DFT results

Compound	System	Theory	Remark	Result
a free-standing (101) film of 4 cation layers cut from polar orthorhombic (Pca21) Hf0.5Zr0.5O2	polar axis c, Hf and Zr in alternate planes, 1×2 cell, with 1 × (O²⁻ added on the positive face and O²⁻ taken off on the negative face) per 74 Å² cell	one-shot HSE06 on r2SCAN+rVV10 orbitals and geometries	not checked against measurements; it may have no barrier to the lower form; only metastable; the k-mesh can miss a band edge	IP of the P+ surface 7.06 eV; ionisation potential at the negatively polarised face 6.88 eV; electron affinity χ of the positively poled surface 2.17 eV; electron affinity χ of the negatively poled surface 2.00 eV; calculated VBM–CBM gap (counting any surface states) 4.9 eV
free-standing HfO2 slab (parent phase: polar orthorhombic Pca21, orientation: (011), cation layers: 8)	polar axis c, with 3 × (O added as a peroxide) on each face per 37 Å² cell	r2SCAN+rVV10	not checked against measurements; the k-mesh can miss a band edge	IP of the P+ surface 6.62 eV; ionisation potential at the negatively polarised face 7.87 eV; electron affinity χ of the positively poled surface 3.77 eV; electron affinity χ of the negatively poled surface 5.01 eV; calculated VBM–CBM gap (counting any surface states) 2.9 eV
a free-standing (-101) film of 8 cation layers cut from monoclinic (P21/c) ZrO2	at +1.5% biaxial strain, bare	r2SCAN+rVV10	not checked against measurements; the k-mesh can miss a band edge	ionisation energy I (mean of top and bottom faces) 6.62 eV; EA (average of both surfaces) 2.24 eV; calculated VBM–CBM gap (counting any surface states) 4.4 eV